Computed values

Pb₈S₄TeSe₃, two-dimensional (2D) nanosheet
functional: DFT (LDA)
remark: doubtful
ionization potential: 4.65 eV

SnFrAs(101̄0) surface (No. 186), 3.7 Å thick layer
functional: BEEF-vdW
ionization potential: 3.70 eV

Cs₂SiH₆(110) surface (No. 225), 5.9 Å thick layer
functional: HISS+SOC
ionization potential: 5.17 eV

In₅P₂AsSb₂(100) surface (No. 44), 8.7 Å thick layer
functional: DFT-PBEsol
ionization potential: 4.89 eV

wurtzite-derived cadmium germanium nitride(010) surface, 10.3 Å thick layer
functional: DFT-HSE06
ionization potential: 6.34 eV

PtHfSe₂Te₂ (No. 8), two-dimensional (2D) nanosheet, 2L
functional: r²SCAN+D3(BJ)
remark: doubtful
ionization potential: 5.05 eV

La₂RbCsO₄(112̄0) surface (No. 187), 3.7 Å thick layer
functional: DFT-PBEsol
ionization potential: 3.02 eV

BiMgCs(100) surface (No. 129), 12.5 Å thick layer
functional: DFT-r2SCAN
ionization potential: 3.19 eV

HfSn4S9Se (Cm), sheet, 1 layer
functional: HSEsol
ionization potential: 6.84 eV

tetragonal bismuth oxybromide, two-dimensional (2D) nanosheet, 2L
functional: mTASK
ionization potential: 7.62 eV
experiment: BiOBr (P4/nmm): ionisation energy 5.94 eV (as-prepared powder, UPS)

ordered Cd₀.₈Zn₀.₂Te(100) surface (No. 82), 20.2 Å thick layer
functional: DFT-r2SCAN
ionization potential: 5.38 eV

ordered AlP₀.₅As₀.₅(112̄0) surface (No. 187), 9.1 Å thick layer
functional: PBEsol+D3(BJ)
ionization potential: 5.17 eV

AlIn₂As₃(010) surface (No. 44), 6.3 Å thick layer
functional: DFT-r2SCAN
ionization potential: 5.19 eV

ordered Ba₀.₅Ca₁.₅Ge(010) surface (No. 26), 9.0 Å thick layer
functional: DFT-PBEsol
ionization potential: 2.75 eV

Zn₄HgS₂Te₃(010) surface (No. 8), 4.1 Å thick layer
functional: vdW-DF3-opt1
ionization potential: 5.74 eV

GaIn₃PAs₃(010) surface (No. 8), 4.2 Å thick layer
functional: DFT-HSE06
ionization potential: 5.63 eV

Cs₂TeCl₄Br₂(100) surface (No. 139), 11.3 Å thick layer
functional: DFT-HSE06
ionization potential: 6.76 eV

Pb3SnS4 (P21/m), (010) surface, 10.3 Å film
functional: SCAN+rVV10
ionization potential: 4.77 eV

RbSnCl₃ (rubidium tin trichloride) (No. 38), (010) facet, 11.4 Å thick layer
functional: DFT-HSE06
remark: doubtful: the cells may differ in a second way, such as a distortion that only some of them made, so their differences needn't come from the stated change
ionization potential: 5.87 eV

Cu₂SiS₃(010) surface (No. 43), 11.0 Å thick layer
functional: HSE12s
ionization potential: 6.21 eV

ordered Pt₃Ge₁.₅Si₀.₅(010) surface (No. 38), 3.5 Å thick layer
functional: DFT-HSE06
ionization potential: 5.12 eV

YLaAsSb(112̄0) surface (No. 160), 4.3 Å thick layer
functional: HSE12s
ionization potential: 4.46 eV

SnTa₂O₆(010) surface (No. 12), 7.7 Å thick layer
functional: HISS
ionization potential: 6.53 eV

GaInYN₃, film with its surfaces parallel to the (100) planes, thickness: approx. 11 Å, indexing: ordered cell
functional: mBEEF
ionization potential: 6.02 eV

KCaBr₃ (potassium calcium bromide) (No. 148), (0001) facet, 14.3 Å thick layer
functional: DFT-HSE06
ionization potential: 8.30 eV

BiCaS₂Br(010) surface (No. 12), 4.0 Å thick layer
functional: HSE12
ionization potential: 7.03 eV

CaOCl (No. 12), two-dimensional (2D) nanosheet, 3L
functional: HISS
ionization potential: 9.22 eV

SnSSe (No. 15), two-dimensional (2D) nanosheet, 3L
functional: r²SCAN+D3(BJ)
ionization potential: 6.58 eV

GeTe₂ (germanium ditelluride), film with its surfaces parallel to the (001) planes, ~12 Å thick
functional: optB86b-vdW
ionization potential: 5.23 eV

Pb2SeTe (P2/m), (110) surface, 3.8 Å film
functional: WC
ionization potential: 4.02 eV

ZnCu₂Cl₄(101) surface (No. 121), 14.2 Å thick layer
functional: SOGGA
ionization potential: 5.42 eV

LaO3 (Cmcm), (001) surface, 4.2 Å film
functional: DFT-HSE06
ionization potential: 5.78 eV